Computed values

Formula	Case	Method	Remark	Lower limit of log10 of the uptake rate on Ru(0001) over that on SiO2 (150 °C)	Upper limit of log10 of the uptake rate on Ru(0001) over that on SiO2 (150 °C)
bare Ru(0001) versus amorphous SiO2 with 4.1 OH per nm²	initial uptake of (ethylcyclopentadienyl)(pyrrolyl)ruthenium after the inhibitor aniline (100 Pa; a layer with a one-molecule gap in each cell wherever it stays), precursor at 10 Pa	transition-state theory on rev-vdW-DF2//r2SCAN+rVV10 (no better than guessing on published processes)	this method missed its lab check on sticking probabilities; first steps on ideal surfaces, not a film's selectivity; one patch of a glass that a learned potential made; the limits are for a further step that takes 1 s or no time; the slab has a lower form; this approach missed its lab check on selectivity; uptake on Ru(0001) may be too high; uptake on SiO2 is rough	0.0	6.9